Calculations on a free-standing 0.64 nm diameter [110] nanowire of ScAl (Pm-3m) (8 atoms per repeat, as Al4Sc4, 300 K, current along the wire) with r2SCAN (remark: not checked against measurements; magnetic here, unlike the bulk, perhaps spuriously; another spin state competes) yield a ballistic electrical conductance for a chemical potential shift of -0.2 eV of 2.89 G₀, a ballistic electrical conductance for a chemical potential shift of -0.1 eV of 2.76 G₀, a ballistic electrical conductance for a chemical potential shift of +0.1 eV of 2.46 G₀ and a ballistic electrical conductance for a chemical potential shift of +0.2 eV of 2.33 G₀.
With RPBE on rescaled r2SCAN geometries, we obtain for a freestanding NW (wire axis ∥ [001], D = 0.95 nm) of PtSi (platinum silicide) (Pnma) (periodic Pt14Si14 cell of 28 atoms, current parallel to the wire, at 300 K) (remark: not checked against measurements; partly reconstructed from the ideal cut) a ballistic conductance Gb of 2.32 G₀, a conductance per unit cross-section in the ballistic limit of 0.248 ×10¹⁵ S/m², a specific ballistic conductance (G/A) divided by its bulk value of 0.646 and a conductivity ratio σ/σ_bulk assuming equal, constant relaxation times of 0.207.
With RPBE on rescaled r2SCAN geometries, we obtain for a freestanding NW (wire axis ∥ [0001], D = 0.42 nm) of Al3Ni2 (P-3m1) (periodic Al3Ni2 cell of 5 atoms, current parallel to the wire, at 300 K) (remark: not checked against measurements; run without spin, though it may be magnetic) a ballistic electrical conductance for a chemical potential shift of -0.2 eV of 1.91 G₀, a ballistic electrical conductance for a chemical potential shift of -0.1 eV of 2.01 G₀, a ballistic electrical conductance for a chemical potential shift of +0.1 eV of 2.96 G₀ and a ballistic electrical conductance for a chemical potential shift of +0.2 eV of 2.81 G₀.
With r2SCAN, we obtain for a freestanding NW (wire axis ∥ [110], D = 0.63 nm) of Al3Ru2 (I4/mmm) (periodic Al6Ru4 cell of 10 atoms, current parallel to the wire, at 300 K) (remark: not checked against measurements; magnetic here, unlike the bulk, perhaps spuriously) a ballistic electrical conductance for a chemical potential shift of -0.2 eV of 4.62 G₀, a ballistic electrical conductance for a chemical potential shift of -0.1 eV of 3.87 G₀, a ballistic electrical conductance for a chemical potential shift of +0.1 eV of 4.03 G₀ and a ballistic electrical conductance for a chemical potential shift of +0.2 eV of 5.01 G₀.
Calculations on a freestanding NW (wire axis ∥ [10-10], D = 0.46 nm) of IrAl3 (P63/mmc) (periodic Al6Ir2 cell of 8 atoms, current parallel to the wire, at 300 K) with PBEsol + non-self-consistent spin-orbit coupling on rescaled r2SCAN geometries (remark: not checked against measurements; partly reconstructed from the ideal cut; run without spin, though it may be magnetic) yield a ballistic electrical conductance for a chemical potential shift of -0.2 eV of 2.00 G₀, a ballistic electrical conductance for a chemical potential shift of -0.1 eV of 2.05 G₀, a ballistic electrical conductance for a chemical potential shift of +0.1 eV of 3.82 G₀ and a ballistic electrical conductance for a chemical potential shift of +0.2 eV of 3.18 G₀.
With RPBE on rescaled r2SCAN geometries, we obtain for a free-standing 0.62 nm diameter [10-10] nanowire of Ta2N (P-3m1) (12 atoms per repeat, as Ta8N4, 300 K, current along the wire) (remark: not checked against measurements; very sensitive to the Fermi level) a ballistic electrical conductance for a chemical potential shift of -0.2 eV of 1.79 G₀, a ballistic electrical conductance for a chemical potential shift of -0.1 eV of 1.80 G₀, a ballistic electrical conductance for a chemical potential shift of +0.1 eV of 3.04 G₀ and a ballistic electrical conductance for a chemical potential shift of +0.2 eV of 3.97 G₀.
With PBEsol on rescaled r2SCAN geometries, we obtain for a freestanding NW (wire axis ∥ [0001], D = 0.65 nm) of TaSi2 (tantalum disilicide) (P6222) (periodic Ta5Si10 cell of 15 atoms, current parallel to the wire, at 300 K) (remark: not checked against measurements; partly reconstructed from the ideal cut) a ballistic conductance Gb of 2.00 G₀, a conductance per unit cross-section in the ballistic limit of 0.472 ×10¹⁵ S/m², a specific ballistic conductance (G/A) divided by its bulk value of 1.37 and a conductivity ratio σ/σ_bulk assuming equal, constant relaxation times of 0.966.
With RPBE on rescaled r2SCAN geometries, we obtain for a freestanding NW (wire axis ∥ [110], D = 0.6 nm) of TaC (tantalum carbide) (Fm-3m) (periodic Ta4C4 cell of 8 atoms, current parallel to the wire, at 300 K) (remark: not checked against measurements) a ballistic electrical conductance for a chemical potential shift of -0.2 eV of 1.58 G₀, a ballistic electrical conductance for a chemical potential shift of -0.1 eV of 0.931 G₀, a ballistic electrical conductance for a chemical potential shift of +0.1 eV of 1.75 G₀ and a ballistic electrical conductance for a chemical potential shift of +0.2 eV of 3.28 G₀.